First-principles data

According to HSE06 (partly with r2SCAN force constants) + T-matrix and Boltzmann transport, Ni on C's site in 4H-SiC [P63mc] (4H polytype, quasi-cubic (k) C site, neutral, 1e20 defects/cm³, averaged over directions) (remark: the same calculation in r2SCAN missed its lab check; from a small supercell, whose images affect the defect strongly) has a lattice thermal conductivity at 300 K with defect scattering from the mass difference only of 243 W/m-K and a phonon thermal conductivity at 300 K with defect-induced force-constant changes but no mass difference of 127 W/m-K.

At the HSE06 (partly with r2SCAN force constants) + T-matrix and Boltzmann transport level, Y on Hf's site in monoclinic HfO2 [P21/c] (charge -1, no free-carrier scattering, 1e20 defects/cm³, averaged over directions) (remark: the same calculation in r2SCAN missed its lab check on dopants that give free carriers; the host's anharmonic force constants fit less well than usual) shows a lattice thermal conductivity at 300 K with defect scattering from the mass difference only of 12.6 W/m-K.